Simulation summary

schiavinatoite (NbBO4), (1 0 1) slab by HSE06, with the vacuum from r2SCAN+rVV10 -> HSE06 ionization potential 8.12 eV, HSE06 electron affinity of the most stable surface 3.85 eV
Pb2HfO6 (1 1 0) (space group P4_2/mnm) by HSE06, with the vacuum from r2SCAN+rVV10 -> HSE06 ionization potential 8.79 eV, HSE06 electron affinity of the most stable surface 6.37 eV
Be2Al3As3I4 (0 0 1) (space group P-42_1m) by HSE06, with the vacuum from r2SCAN+rVV10 -> HSE06 ionization potential 5.42 eV, HSE06 electron affinity 3.09 eV
LiBiO2 (0001) (space group P-3m1) by HSE06, with the vacuum from r2SCAN+rVV10 -> HSE06 ionization potential 6.74 eV, HSE06 electron affinity 4.59 eV
YBiO2S (11-20) (space group P3m1), against: water by HSE06, with the vacuum from r2SCAN+rVV10 -> HSE06 ionization potential 4.90 eV, HSE06 electron affinity 1.57 eV
ordered K0.5Li0.5NbO3 (1 0 0) (space group P4mm) by HSE06, with the vacuum from r2SCAN+rVV10 -> HSE06 ionization potential 5.19 eV, HSE06 electron affinity of the most stable surface 1.95 eV
PbHg3Si2F18 (space group P-3), (01-12) surface by HSE06, with the vacuum from r2SCAN+rVV10 -> HSE06 ionization potential 10.80 eV, HSE06 electron affinity of the most stable surface 6.68 eV
γ-CuI (1 0 0) by HSE06, with the vacuum from r2SCAN+rVV10 -> HSE06 ionization potential 5.95 eV, HSE06 electron affinity of the most stable surface 3.21 eV [experiment: CuI (F-43m): ionisation energy = 6 eV (photoemission threshold), electron affinity = 3 eV]
ZnInIO6 (space group P312), (0001) surface by HSE06, with the vacuum from r2SCAN+rVV10 -> HSE06 ionization potential 9.45 eV, HSE06 electron affinity 7.05 eV
KAsO2 (space group Pbcm), (010) surface by HSE06, with the vacuum from r2SCAN+rVV10 -> HSE06 ionization potential 6.86 eV, HSE06 electron affinity 1.84 eV
WO2F2 (0 1 0) (space group Fmm2) by HSE06, with the vacuum from r2SCAN+rVV10 -> HSE06 ionization potential 9.93 eV, HSE06 electron affinity of the most stable surface 5.52 eV
Li2BaPbS4 (1 0 0) (space group I-42m) by HSE06, with the vacuum from r2SCAN+rVV10 -> HSE06 ionization potential 7.01 eV, HSE06 electron affinity 4.61 eV
KPbOF (0 0 1) (space group P4/nmm) by HSE06, with the vacuum from r2SCAN+rVV10 -> HSE06 ionization potential 5.10 eV, HSE06 electron affinity of the most stable surface 1.19 eV
TlIF6 (11-20) (space group R-3), atoms: as cut, against: CdTe by HSE06, with the vacuum from r2SCAN+rVV10 -> HSE06 ionization potential 8.43 eV, HSE06 electron affinity 3.87 eV
Zn2ZrON2 (space group P3m1), (11-20) surface by HSE06, with the vacuum from r2SCAN+rVV10 -> HSE06 ionization potential 4.20 eV, HSE06 electron affinity of the most stable surface 2.04 eV
Li5TcO6 (1 1 -1) (space group C2/m) by HSE06, with the vacuum from r2SCAN+rVV10 -> HSE06 ionization potential 7.10 eV, HSE06 electron affinity of the most stable surface 4.52 eV
Cu2ZnGeO4 (0 0 1) (space group P2/c) by HSE06, with the vacuum from r2SCAN+rVV10 -> HSE06 ionization potential 5.65 eV, HSE06 electron affinity of the most stable surface 3.38 eV
Tl2Cu2GeS4 (1 0 0) (space group Ccce) by HSE06, with the vacuum from r2SCAN+rVV10 -> HSE06 ionization potential 4.21 eV, HSE06 electron affinity of the most stable surface 2.67 eV
LiAg2TaS4 (0 0 1) (space group I-42m) by HSE06, with the vacuum from r2SCAN+rVV10 -> HSE06 ionization potential 6.65 eV, HSE06 electron affinity of the most stable surface 3.98 eV
Li2PbO3 (1 0 -1) (space group C2/c) by HSE06, with the vacuum from r2SCAN+rVV10 -> HSE06 ionization potential 6.61 eV, HSE06 electron affinity of the most stable surface 4.03 eV
LiAgF6 (space group R-3), (01-12) surface by HSE06, with the vacuum from r2SCAN+rVV10 -> HSE06 ionization potential 11.72 eV, HSE06 electron affinity 8.36 eV
Hf2Br6Cl (0 1 0) (space group C2/m), against: TiO2 by HSE06, with the vacuum from r2SCAN+rVV10 -> HSE06 ionization potential 5.43 eV, HSE06 electron affinity 4.31 eV
CdAl2Te4 (1 0 0) (space group P-42m) by HSE06, with the vacuum from r2SCAN+rVV10 -> HSE06 ionization potential 6.51 eV, HSE06 electron affinity of the most stable surface 4.23 eV
LiBiMgCl6 (0001) (space group R3), against: GaAs by HSE06, with the vacuum from r2SCAN+rVV10 -> HSE06 ionization potential 8.26 eV, HSE06 electron affinity 3.62 eV
Li2PbF6 (10-11) (space group P-31m) by HSE06, with the vacuum from r2SCAN+rVV10 -> HSE06 ionization potential 11.96 eV, HSE06 electron affinity 6.54 eV
TlAl2PS2 (0 0 1) (space group P-4m2) by HSE06, with the vacuum from r2SCAN+rVV10 -> HSE06 ionization potential 4.46 eV, HSE06 electron affinity of the most stable surface 2.18 eV
ZnSbO2Cl (1 0 0) (space group P4mm) by HSE06, with the vacuum from r2SCAN+rVV10 -> HSE06 ionization potential 7.25 eV, HSE06 electron affinity 4.20 eV
sulvanite-type Cu3TaTe4 (1 1 0) by HSE06, with the vacuum from r2SCAN+rVV10 -> HSE06 ionization potential 4.85 eV, HSE06 electron affinity of the most stable surface 3.12 eV
HgSeSO7 (0 1 0) (space group P2_1/c) by HSE06, with the vacuum from r2SCAN+rVV10 -> HSE06 ionization potential 9.67 eV, HSE06 electron affinity of the most stable surface 5.79 eV
delafossite AgCoO2 (space group R-3m), (01-12) surface by HSE06, with the vacuum from r2SCAN+rVV10 -> HSE06 ionization potential 6.22 eV, HSE06 electron affinity 3.48 eV
NbReO6 (1 0 0) (space group C2) by HSE06, with the vacuum from r2SCAN+rVV10 -> HSE06 ionization potential 9.14 eV, HSE06 electron affinity 6.44 eV
CuBTe2 (space group I-42d), (110) surface by HSE06, with the vacuum from r2SCAN+rVV10 -> HSE06 ionization potential 4.87 eV, HSE06 electron affinity of the most stable surface 3.08 eV